- Pb4AlSb3O13 (R3m): r2SCAN m<sub>e</sub>* 0.29 m0
- Cs<sub>2</sub>CdSnI<sub>6</sub> (Fm-3m): r2SCAN+rVV10 m<sub>e</sub>* 0.20 m0
- AgCrF<sub>4</sub> (Pmna): r2SCAN+U m<sub>e</sub>* 2.30 m0
- Cs<sub>2</sub>TlCa<sub>2</sub>Cl<sub>7</sub> (I4/mmm): r2SCAN+rVV10 m<sub>e</sub>* 1.00 m0
- TiSn<sub>2</sub>O<sub>4</sub> (P4<sub>2</sub>/mbc): r2SCAN m<sub>e</sub>* 2.00 m0
- LiCuSn<sub>2</sub>Cl<sub>6</sub> (R3): r2SCAN+rVV10 m<sub>e</sub>* 0.74 m0
- NaCaAs (Pnma): r2SCAN m<sub>e</sub>* 0.26 m0
- Cu2CdSiSe2S2 (C2): r2SCAN m<sub>e</sub>* 0.18 m0